Computed values

[B2GP-PLYP-D3(BJ)//ωB97X-D3(BJ)] the gas-phase ion-pair formation e⁻ + BHI2 → BHI⁺ + I⁻ + e⁻ (remark: not checked against measurements): thermodynamic energy threshold E_thr at 0 K = 7.82 eV
[HSE] N vacancy near the heterointerface of Al0.25Ga0.75N grown pseudomorphically on GaN(0001), 3.5 Å into the Al0.25Ga0.75N from interface 1, the Ga face, (0001), of GaN against Al0.25Ga0.75N, at a site bonded to 1 Al + 3 Ga, Fermi level at the VBM of GaN, against N2 molecules (remark: one site in one model; not checked against measurements): ΔE_f, charge state +3 = 0.16 eV, ΔE_f, charge state +2 = 0.88 eV, ΔE_f, charge state +1 = 1.38 eV, ΔE_f, charge state 0 = 4.62 eV, ΔE_f, charge state -1 = 8.00 eV
[rev-vdW-DF2] AlI adsorbate on Cu(111) (remark: this method missed its lab check on binding energies): Gibbs adsorption energy within the harmonic approximation at 200 °C and 10 Pa = -1.00 eV, Gibbs adsorption energy within the harmonic approximation at 300 °C and 10 Pa = -0.76 eV, Gibbs adsorption energy within the harmonic approximation at 400 °C and 10 Pa = -0.52 eV
[B3LYP-D4/C-PCM with no outer waters] aqueous [Ga(C2H3N3)(OH)(H2O)4]²⁺ ion, octahedral, singlet, ligand bound by 1 ring N, protonated at ring N; ligand, in any protonation state: 1,2,4-triazole: gallium–ring nitrogen bond length = 2.038 Å, Ga–O(hydroxide) bond distance = 1.852 Å, shortest bond distance between gallium and an aqua ligand = 2.051 Å, longest Ga–O(H2O) bond = 2.077 Å
[r2SCAN+rVV10] short-circuited metal-ferroelectric-metal capacitor of P4mm KNbO3(001) with SrO-terminated SrIrO3(001) as the metal, 17 cation planes thick, ending in NbO2, cubic perovskite SrIrO3 strained to fit the film, abrupt single-domain model, planes counted from the interface that the polarization points away from (remark: not checked against measurements): polar cation–anion offset (out of plane, cation plane no. 13) = 0.09 Å, polar cation–anion offset (out of plane, cation plane no. 14) = 0.05 Å, polar cation–anion offset (out of plane, cation plane no. 15) = 0.06 Å, polar cation–anion offset (out of plane, cation plane no. 16) = 0.02 Å, polar cation–anion offset (out of plane, cation plane no. 17) = 0.00 Å
[transition-state theory on ωB97M-V//r2SCAN+rVV10] amorphous WO3 with 4.1 OH per nm² (a model of tungsten's native oxide), reaction OH* + H2 → H* + H2O, 1.46 nm² cell, gas at 10 Pa (remark: r2SCAN+rVV10 missed its lab check on barriers; an upper limit; from a constrained structure, not a true saddle; one patch of a glass that a learned potential made; with estimated vibrations): log10(r_net / s⁻¹) per site at 150 °C, competing reactions neglected = -17.3, log10(r_net / s⁻¹) per site at 250 °C, competing reactions neglected = -13.2, log10(r_net / s⁻¹) per site at 350 °C, competing reactions neglected = -10.5, log10(r_net / s⁻¹) per site at 450 °C, competing reactions neglected = -8.4
[r2SCAN+rVV10] non-crystalline TiO2, reaction Ti-O + H2O → Ti-OH + H-O of one molecule with one Ti-O bond, representative scissile bond of 2.02 Å, attacked Ti center 6-fold coordinated by O, departing O 3-fold by Ti, angled 101° and 138° from that bond (remark: barely checked against measurements; a learned potential made the glass; other bonds change too; probably about 0.2 eV too low, to judge by coupled cluster on molecules; the search is unsure in glasses with a metal; the attacked bond doesn't fully break; a higher saddle may lie on the way): reaction barrier measured from the free molecule and the empty glass = 1.40 eV
[r²SCAN] amorphous InGaZnO4 (a-InGaZnO4), Zn atom (bonded to 4 O; 3.42 Å from the defect) at interstitial H (charge +1; as a hydroxyl; nearest metals In at 2.6 Å, In at 2.7 Å, Ga at 3.0 Å, Ga at 3.0 Å and Zn at 3.4 Å) (remark: such values missed their lab check; a learned potential made the glass): ⁶⁷Zn quadrupolar coupling constant C_Q = 24.6 MHz, asymmetry parameter of the nuclear quadrupole interaction = 0.30
[B2GP-PLYP-D3(BJ)//ωB97X-D3(BJ)] gaseous BHEt, name: ethylhydridoboron (remark: not checked against measurements): ionisation energy (vertical) = 7.85 eV
[ωB97M-V/C-PCM//B3LYP-D4] oxidation by aqueous H2SO5 of the Si–Si bond in silicon modeled as a Si(SiH3)F2–SiH3 cluster, nonconcerted oxidation, 3 additional explicit H₂O, 1 M preformed etchant complex (remark: this method missed its lab check; in ωB97M-V/SMD it lies below a neighboring minimum, so is no barrier from that side): Gibbs free energy of the first transition state (Si-O bond formation and H transfer) relative to the separated reactants at 25 °C = 72.1 kJ mol⁻¹
[HSE06 (partly with r2SCAN force constants) + T-matrix and Boltzmann transport] B3 AlSb, tellurium atom occupying an antimony lattice site (Te_Sb), q = +1, defect density 1×10²⁰ cm⁻³, without phonon-carrier scattering (remark: the same calculation in r2SCAN missed its lab check on dopants that give free carriers; the defect's scattering is probably a little low): ⟨τ_ph-def⁻¹⟩ at 0.5 THz = 0.0020 ns⁻¹, ⟨τ_ph-def⁻¹⟩ at 1 THz = 0.039 ns⁻¹, ⟨τ_ph-def⁻¹⟩ at 1.5 THz = 0.51 ns⁻¹, ⟨τ_ph-def⁻¹⟩ at 2 THz = 2.6 ns⁻¹, ⟨τ_ph-def⁻¹⟩ at 3 THz = 2.1 ns⁻¹
[ωB97M-V//ωB97X-D3(BJ)] the gas-phase dissociation BI2⁺ → BI⁺ + I (remark: not checked against measurements): dissociation energy at 0 K = 4.52 eV
[RPBE//rev-vdW-DF2] CHCO adsorbate on Ru(10-11) (remark: the same calculation in rev-vdW-DF2 missed its lab check): formation energy referenced to gas-phase CH4, H2O and H2 = 2.85 eV
[r2SCAN-D4//ωB97X-D3(BJ)] gaseous AlCl2(dmae), name: dichloro(2-dimethylaminoethoxo)aluminium (remark: not checked against measurements; the ion is at best metastable): anion vertical detachment energy = 1.60 eV
[ωB97M-V//PBE0-D3(BJ)] gas-phase reaction GeH3(OH) → GeH2 + H2O (remark: not checked against measurements): reaction enthalpy at 298 K = 157.5 kJ mol⁻¹, reaction Gibbs free energy at 298 K and 1 bar = 117 kJ mol⁻¹, reaction Gibbs free energy at 500 K and 1 bar = 89 kJ mol⁻¹, reaction Gibbs free energy at 700 K and 1 bar = 62 kJ mol⁻¹
[vdW-DF2] AlMe2Cl adsorbed on bare WC(0001), ending in W, coverage 1.14 per nm², reacted: split into AlC2H6 (on W) and Cl (on W), 1 Al-Cl bond opened (remark: the same calculation in r2SCAN+rVV10 missed its lab check; counts from the monomer, though the vapour can be largely dimers; other products may be lower): adsorption energy of the reacted state relative to the gas-phase molecule (negative if exothermic) = -1.57 eV